When subsurface interstitial O under the Al-terminated NiAl(100) surface (the most weakly bound atom of an adsorbed layer of 4.5 O atoms/nm² (3 per cell), with the others left on the surface, most stable site up to 2.15 Å deep) is calculated with rev-vdW-DF2 (remark: the layer reconstructs the surface, and other reconstructions may be lower; a host atom moved far off its site), the h_O above the clean-surface top atomic plane is -1.60 Å, the minimum O–Al interatomic distance is 1.88 Å, the minimum O–Ni interatomic distance is 2.27 Å, the distance between O and its nearest O neighbour in the adsorbed layer is 5.51 Å and the q_Bader(O) is -1.77 e.